## atomic Rh adsorbed on Rh(111) precovered with 11.9 Zn per nm², 1.01 nm² cell
r2SCAN+rVV10//rev-vdW-DF2 results
remark: the same calculation in rev-vdW-DF2 missed its lab check on clean surfaces; the slab's lower magnetic state isn't used
E_form relative to bulk Rh: 0.16 eV
shift in adsorption energy vs. the clean surface (positive if weaker): -1.45 eV